Computed values

[HSEsol] Ag2GaAlSe4 (I-4): calculated bandgap energy = 1.79 eV
[HSE06+D3] Ag2HgSSe3Sn (Cm, #8): calculated bandgap energy = 0.61 eV